First-principles data

compound	space group	system	method	remark	substitutional energy [eV]
GeSb2Te4	R3m	Sn substituting for Sb (site 2 of 2), 1-in-8 replacement	r²SCAN	doubtful: it includes the strain energy of another functional's geometry	-0.32